Computed values

r2SCAN ΔSCF on r2SCAN+rVV10 geometries gives a surface O atom (bonded to Si, and to Ru of the adsorbate; accepting an H bond from O; 0.4 Å below the adsorbate-free surface's top heavy atom) beside the adsorbed product of the step O-Ru(C5H5)* + N2H4 → O-Ru(NHNH2)* + CpH (earlier: RuCp2 binds at O-H and loses Cp as CpH) on (101)-oriented α-cristobalite SiO2 with a single-silanol surface concentration of 4.9 × 10¹⁴ cm⁻² (surface coverage 0.61 nm⁻²) (remark: its lab check passed, but had no case like this; the product may have lower forms) a binding energy Eb of the oxygen 1s level with respect to the vacuum level of the surface without adsorbates (calibrated to one measured line) of 535.99 eV, an O 1s CLS relative to the substrate component of -1.99 eV, an initial-state component of the O 1s binding energy shift with respect to the substrate line of -1.10 eV and a screening component of the substrate-referenced oxygen 1s binding-energy shift of -0.89 eV.

DFT-r2SCAN gives a Ga atom (bonded to 4 O; 3.38 Å from the defect) at an O vacancy holding one H (charge +1; as H on metal; the missing O was bonded to 2 In and 1 Ga; nearest metals Ga at 1.9 Å, In at 2.3 Å, In at 2.6 Å, Zn at 2.8 Å and In at 3.1 Å) in amorphous InGaZnO4 generated with a cooling rate of 270 K/ps (remark: such values missed their lab check; a learned potential made the glass) a C_Q(⁷¹Ga) of 15.1 MHz and a quadrupolar asymmetry parameter ηQ of 0.77.